| Formula | Symmetry | Theory | Density of electronic states g(E) within roughly 0.2 eV on either side of the Fermi level [states/eV per atom] |
|---|---|---|---|
| PtSrBa | No. 156 | r²SCAN+D3(BJ) | 0.393 |